Simulation summary

CaPtGa2 (Cmcm) was studied in WC, where its DOS near EF (about ±0.2 eV) equals 0.421 states/eV per atom. A (110)-oriented surface of MoRu3Al2 (P4/mmm) (film 8.4 angstroms in thickness) was studied in HISS, where its DOS near EF (about ±0.2 eV) equals 0.303 states/eV per atom.